Computed values

crystal; symmetry; system; method; remark; result
an O vacancy with added N near the interface of Al2O3 on GaN(0001); -; 1.1 Å into the amorphous Al2O3 from interface 2, the N face, (000-1), of GaN against Al2O3; HISS; "one site in one model; a nearby site is lower; a lower state of another sort isn't counted; a lower structure may be missing; not checked against measurements"; N binding energy Eb (free-atom reference, EF at the GaN VBM, positive = bound) 3.51 eV
initially unpassivated tungsten (110) surface with nitrogen adsorbed to an areal density of 14.2 atoms/nm²; -; surface unit cell of 0.85 nm²; r²SCAN+rVV10; "a rebuilt layer, which a real surface needn't reach; from a provisional projection"; "mean W–W back-bond ICOHP before modification (intact bonds, lifted surface W bonded to 3 added N) -2.57 eV; ⟨ICOHP⟩ of intact backbonds to W after modification (lifted surface W bound to 3 added N) -2.13 eV"
wurtzite AlN; P63mc; Hf-for-Al substitution complexed with a N vacancy, total magnetization (μB): 1 for q = -1, 0 for q = -2; HISS; such values missed their lab check; "vertical emission energy for radiative electron capture at charge state -1 0.51 eV; vertical optical ionization energy, electron to the conduction band, initial charge state -2 1.89 eV; Eem^vert (h⁺ capture, initial q = -2) 4.73 eV; vertical hole photoionization energy of the defect in charge state -1 6.11 eV"
clean Mo(110); -; N atom (bonded to 2 H and C, and to Mo of the surface) of intact adsorbed tBuNH2, surface coverage 0.89 nm⁻²; r²SCAN on r²SCAN+rVV10 geometries; -; "ground-state Bader charge of N -1.22 e; q_Bader(N) with the core hole (hole charge included) -1.31 e; gain in QTAIM electron population of the adsorbate due to the core hole (exaggerates the charge transfer) 0.47"
wurtzite-type Al0.67Sc0.33N with calcium substituted on 8.33% and silicon on 8.33% of the cation sites; -; stress-free, one Al24Sc16Si4Ca4N48 SQS, homogeneous ferroelectric reversal along the path through the layered-hexagonal nonpolar reference; DFT (LDA); not checked against measurements; "ferroelectric switching energy barrier 75.2 meV per formula unit; energy of the switched state referenced to the as-built state, dopants staying on the same sites 6.6 meV per formula unit; spontaneous polarization Ps (half the switched charge along c) 105.6 μC/cm²"
amorphous InGaZnO4 quenched at 270 K/ps; -; metal atom (of those within 4 Å) whose 1s level changes most at an O vacancy (charge +2); DFT-r2SCAN; "such values missed their lab check; a learned potential made the glass; some sites include a lasting rearrangement of the glass"; "⁶⁷Zn QCC magnitude (C_Q), avg. of 12 sites where the metal is Zn 38.8 MHz; ⁶⁷Zn C_Q magnitude (min of 12 Zn sites) 15.0 MHz; ⁶⁷Zn NMR quadrupolar coupling magnitude abs(C_Q), highest of 12 Zn sites 59.6 MHz; site-to-site variation in the absolute ⁶⁷Zn quadrupole coupling constant C_Q (1σ, 12 zinc sites) 14.2 MHz; average absolute quadrupolar coupling constant C_Q of Zn-67, 7 sites bonded to 4 O 29.6 MHz"
SiH3SiHSiH3 adsorbate on a tetragonal WSi2(112) slab with Si termination and a pre-existing Si adlayer of 14.5 atoms/nm²; -; 1.24 nm² surface supercell; rev-vdW-DF2; "this method missed its lab check on clean surfaces; an adsorbed state may be short-lived; the search may have missed a lower arrangement of the layer"; "reaction energy of formation from gaseous SiH4 and gaseous H2 -1.17 eV; coverage-induced change in adsorption energy from the clean surface (positive if weaker) -0.04 eV"
(-111) HfF4 surface; -; reaction HfCl2* + 2 F* → Hf vacancy + HfF2Cl2(g) at a top Hf atom (originally bonded to 6 F), surface unit cell of 1.78 nm²; HSE06-D3(BJ)//r²SCAN+rVV10; not checked against measurements; energy required for desorption of the etch product 2.80 eV
HfZrO4; Pc; N on O's site next to Si on Hf's site, polar orthorhombic phase, Hf and Zr in alternate (001) planes, charge +2, at a 4-fold site of O, C1 symmetry, local vibrational mode: the 2nd highest of 4; HSE06 at r²SCAN's lattice; its lab check passed, but had no case like this; harm. freq. 927 cm^-1
Ti3AlC(001)/m-HfO2(001)/Ti3AlC(001) MIM structure; -; "added Cl atom (bonded to 1 Ti at 2.43 Å and 3 Hf at 2.43 to 2.95 Å; 2.2 Å into the monoclinic HfO2(001) from the electrode's outer plane) at Cl on O's site (2.2 Å into the monoclinic HfO2(001) from the electrode's outer plane) in a stack"; PBEsol ΔSCF on r²SCAN geometries; "atoms' shifts narrowly missed their lab check; one small model of the interface; the stack's own moments are left out; the oxide's binding energies are probably too high"; Fermi-level-referenced Cl 2p3/2 binding energy (calibrated with one measured line) 200.35 eV
(Na, Ta) co-substituted perovskite SrTiO3 (4 Na on Sr sites and 4 Ta on Ti sites per 8 formula units); -; single quasirandom supercell with P1 symmetry at zero stress; DFT (LDA); not checked against measurements; calculated energy band gap 2.17 eV
clean Rh(111); -; "band of the antisymmetric Rh-O stretch of O bonded to C and three Rh (mixed with the skeletal bend at Rh bonded to O and 9 Rh; the lower in wavenumber of 2 such; one mode per cell) at the reacting site before the step OMe* + H* → MeOH (earlier: MeOH dissociates at a bond to H), 1.0 nm² supercell"; DFT-PBEsol; not checked against measurements; integrated IR absorption intensity per cell, polarised along the surface normal 0.1 km/mol
amorphous Ga-Zn-O with Ga:Zn = 1:2; -; "Zn atom (neighbours O at 1.99, 2.02 and 2.04 Å; H at 1.58 Å; nearest metal Zn at 2.80 Å; 1.58 Å from the defect) at interstitial H (charge -1; as H on metal; nearest metals Zn at 1.6 Å, Zn at 1.8 Å, Ga at 3.2 Å, Ga at 3.4 Å and Zn at 3.5 Å)"; HSE06 ΔSCF on r²SCAN geometries; "not checked against measurements; a learned potential made the glass; usually not the lowest form at this charge; includes a lasting rearrangement of the glass; without the cell's charged background, about 0.2 eV higher per unit of positive charge"; Zn 2p core-level binding energy shift relative to the Zn average in the defect-free film -0.09 eV
fluorinated wurtzite ZnO(10-10), with 11.9 F per nm²; -; C atom (bonded to 3 H and C) of intact adsorbed EtOH, coverage 0.75 per nm²; PBEsol ΔSCF on r²SCAN+rVV10 geometries; "not checked against measurements; the surface is metastable, as it has a lower form"; C 1s CLS vs. C bonded to 3 H and C in gas-phase ethanol -0.03 eV
the reaction Al(CH3)3* + ZrF4* → Al(CH3)3F* + ZrF3* on Al-terminated D023-ZrAl3(110); -; -; r²SCAN+rVV10//rev-vdW-DF2; this method puts whole depositions too far uphill; energy change of the surface reaction, each species adsorbed on its own 1.08 eV
amorphous In-Ga-Zn oxide (In:Ga:Zn = 3:2:1); -; "Zn atom (bonded to 4 O; 3.59 Å from the defect) at an O vacancy (charge +2; the missing O was bonded to 1 In, 1 Ga and 1 Zn; nearest metals Ga at 2.2 Å, In at 2.5 Å, Zn at 2.6 Å, In at 3.1 Å and Ga at 3.5 Å)"; DFT-r2SCAN; "such values missed their lab check; a learned potential made the glass"; "zinc-67 quadrupolar coupling C_Q 15.9 MHz; asymmetry ηQ of the quadrupole coupling tensor 0.25"
a-InGaZnO (In:Ga:Zn = 1:1:2); -; "O atom (bonded to 1 In, 2 Ga and 1 Zn; to 2 Ga and 1 Zn without the defect; 3.61 Å from the defect) at an O vacancy (charge +2; the missing O was bonded to 1 In and 2 Ga; nearest metals Ga at 1.8 Å, In at 2.4 Å, Ga at 2.7 Å, Ga at 3.2 Å and In at 3.6 Å)"; LAK on r²SCAN geometries; "such values missed their lab check; a learned potential made the glass"; C_Q (e²qQ/h) of ¹⁷O 2.63 MHz
amorphous In-Ga oxide (In:Ga = 3:1); -; O atom (neighbours Ga at 1.81 Å (which has 4 O), Ga at 1.87 Å (5 O), In at 2.20 Å (6 O)), defect-free, quenched sample 5, 1 eV broadening, energy scale calibrated to ZnO's measured peak; r²SCAN with a full core hole; "such values missed their lab check; a learned potential made the glass"; "oxygen K-edge photoabsorption onset (defined by σ reaching 0.25 Mb) 532.12 eV; O K-edge XAS centroid (528–548 eV) 538.92 eV; position of the 1st of 3 absorption peaks at the O K edge 534.3 eV; energy position of oxygen K-edge XANES peak 2 of 3 537.5 eV; E_peak (O K-edge absorption, peak 3 of 3) 541.3 eV"
rutile TiO2; P42/mnm; Mo-for-Ti substitution, total magnetization (μB): 1 for q = +1, 2 for q = 0; DFT-r2SCAN; "depends on the cell's size; this method missed its lab check"; "(+1/0) level relative to the valence band maximum 1.89 eV; (+1/0) level's depth below the conduction band minimum 0.32 eV"
β-Si3N4; -; C-for-Si substitution complexed with a Ti-for-Si substitution, charge -1, spin 1/2, about Cs symmetry, nucleus: Ti with 5 N at 1.93 to 2.42 Å, part of the defect and with the most spin; DFT-HSE06; "transition-metal guests' couplings missed their lab check; the orbital term is left out, and may be large"; dipolar hyperfine constant T for ⁴⁷Ti (A∥ = a_iso + 2T) -14.4 MHz
adsorbed hydrogen atom on an iridium (111) surface already carrying 1.2 cyclopentadienyl ligands per square nanometer; -; 1.61 nm² surface supercell; RPBE//rev-vdW-DF2; "the same calculation in rev-vdW-DF2 missed its lab check on clean surfaces; the clean surface's cell may differ in width"; coverage-induced change in adsorption energy from the clean surface (positive if weaker) 0.02 eV
bilayer of MoSiGeN4 (N-Si-N-Mo-N-Ge-N from the bottom) with its upper layer shifted 1/6 of the cell's long diagonal from AbBcBbA AcCbCcA stacking; -; sites lettered from the bottom, anions in capitals, AbBcBbA BaAcAaB is at 1/3; r²SCAN+rVV10; not checked against measurements; "energy relative to AbBcBbA BaAcAaB stacking 59.17 meV per unit cell; distance from the top atomic plane of the lower layer to the bottom atomic plane of the upper layer 3.151 angstrom; potential step ΔV (upper minus lower vacuum) -1059.6 mV"
aqueous conversion of [Ba(C2HO4)(H2O)7]⁺ (tricapped trigonal prismatic, singlet, ligand bound by 2 carboxyl O, protonated at carboxyl O) to [Ba(C2HO4)(H2O)6]⁺ (dodecahedral, singlet, ligand bound by 2 carboxyl O, protonated at carboxyl O); -; "balanced by liquid water; ligand, in any protonation state: oxalate"; PBE0-D3(BJ)/SMD//B3LYP-D4 with no outer waters; not checked against measurements; Gibbs energy change under standard-state conditions at 25 °C 0.4 kJ mol⁻¹
amorphous Ga-Zn-O with Ga:Zn = 1:5; -; "O atom (of a hydroxyl; neighbours Ga at 1.90 Å (which has 4 O), Zn at 2.08 Å (4 O), Zn at 2.26 Å (5 O); H at 1.012 Å; 1.01 Å from the defect) at interstitial H (charge +1; as a hydroxyl; nearest metals Ga at 2.4 Å, Zn at 2.4 Å, Zn at 2.5 Å, Ga at 2.6 Å and Zn at 2.7 Å)"; r²SCAN with a full core hole; "such values missed their lab check; a learned potential made the glass"; "defect-induced shift of the same atom's O K-edge onset 1.85 eV; defect-induced shift of the same atom's O K-edge absorption centroid 1.04 eV"
cubic Y2O3; Ia-3; Bi-for-Y substitution, charge -3, spin 1/2, on the Y site with 6 O at a mean 2.28 Å, about C1 symmetry, nucleus: Bi with 2 O at 2.36 to 2.41 Å, part of the defect and with the most spin; DD-PBE0 on HSE06 geometries; "this charge is never the stable one; the isotropic part lacks core polarization"; "Fermi contact hyperfine coupling of ²⁰⁹Bi -1364 MHz; anisotropic ²⁰⁹Bi hyperfine constant b (A∥ = a + 2b) 627 MHz"
Ge dangling bond (backed by two Si and one Ge) with B in place of the Ge near the interface of SiO2 on relaxed Si0.25Ge0.75(001); -; 1.4 Å from interface 1 on the Si0.25Ge0.75 side; HISS; "one site in one model; shallow levels aren't counted"; "stable charge state at the VBM of Si0.25Ge0.75 0.00 e; stable charge state at the CBM of Si0.25Ge0.75 -1 e"
amorphous SiO2 surface at a coverage of 4.1 OH per nm²; -; "surface O atom (bonded to Si, and to Zn of the adsorbate; 0.4 Å below the adsorbate-free surface's top heavy atom; one of 2 alike) beside the adsorbed product of the step O-H* + O-Zn(OH)* → (O)2Zn* + H2O (earlier: ZnMe2 binds at O-H and loses Me as CH4, then H2O replaces the grafted group's Me with OH, releasing CH4), surface coverage 0.69 nm⁻²"; r²SCAN ΔSCF on r²SCAN+rVV10 geometries; "its lab check passed, but had no case like this; one small patch, and a learned potential made the glass; the surface is metastable, as it has a lower form; the product may have lower forms"; "O 1s BE (vs. E_vac of the adsorbate-free surface, one-point calibration to experiment) 536.88 eV; O 1s core-level shift with respect to the substrate line -1.33 eV; initial-state contribution to the O 1s core-level shift relative to the substrate peak -1.04 eV; screening component of the substrate-referenced oxygen 1s binding-energy shift -0.29 eV"
zinc-blende GaAs; F-43m; Ga antisite on the As site complexed with a Ga antisite on the As site, charge +1, spin 1/2, about Cs symmetry, nucleus: Ga with 3 As at 2.44 to 2.46 Å and 1 Ga at 2.56 Å, 2.56 Å from the atom with the most spin, mean of 2 alike; DD-PBE0 on HSE06 geometries; "the ground state is unsure; the isotropic part lacks core polarization"; "isotropic hf interaction constant a of ⁶⁹Ga 154 MHz; ⁶⁹Ga anisotropic hyperfine parameter b (A∥ = a + 2b) 37.7 MHz"
a shorted capacitor of polar (Pca21) HfO2 (111) between Ru(0001) electrodes; -; 6 cation planes thick, hcp Ru strained to fit the film, abrupt single-domain model, polarization counted from cubic fluorite, polarized from bottom to top, with one O vacancy just under cation plane 2 from the bottom (by its place in the cubic fluorite), on a site that is fourfold in the bulk, one per 45 Å², neutral cell; RPBE on r²SCAN+rVV10 geometries; "not checked against measurements; includes a local reversal of the film's polarization"; vacancy creation energy referred to O2 at 0 K, with no correction 5.22 eV
C at the Ir(111)/β-Si3N4(0001) coincidence interface; -; areal solute density 1/1.60 nm⁻², commensurate 25:3 surface cells, θ = 30°, ε(Si3N4) = 3.2%, 3.2%; DFT-r2SCAN; "not checked against measurements; an idealized interface, with no sites tried inside the Si3N4; may include a gain of the host's own"; segregation energy at the most stable site, relative to an interstitial site in bulk Ir (negative = favorable segregation) -3.09 eV
reactant complex (RC) of the protolysis Ru(NH2)2Cl2(g) + NH3(g) → Ru(NH2)3Cl(g) + HCl(g); -; singlet spin state; ωB97M-V//ωB97X-D3(BJ); not checked against measurements; ΔH(298 K) relative to separated reactants -137.9 kJ mol⁻¹
Ga replacing Si near the interface of Si4O5N2 on Si(001); -; 1.6 Å into the amorphous Si4O5N2 from interface 2, at a site bonded to 1 N + 3 O, Fermi level at the VBM of Si, against α-Ga and Si; HISS; "one site in one model; a hybrid's energy for a metal is a doubtful reference; not checked against measurements"; ΔHf (q = -1) 4.17 eV